Calculated properties

lutetium platinum boride (LuPt2B) [P6222] by r2SCAN -> incompressibility 182 GPa
K2CuTaS4 [Fddd] by r2SCAN -> incompressibility 22 GPa